Simulation summary

amorphous InGaZnO4 of low density (5.24 g/cm³), O atom (neighbours Ga at 1.83 Å (which has 4 O), In at 2.05 Å (5 O), In at 2.18 Å (6 O)), defect-free, quenched sample 4, 1 eV broadening, energy scale calibrated to ZnO's measured peak by r²SCAN with a full core hole (remark: not checked against measurements; a learned potential made the glass) → O K-edge absorption cross section at the 1st of 4 peaks 0.86 Mb, oxygen K-edge photoabsorption cross section at peak 2 of 4 1.01 Mb, σ_abs at the 3rd of 4 O K-edge peaks 0.79 Mb, σ_abs at the 4th of 4 O K-edge maxima 0.34 Mb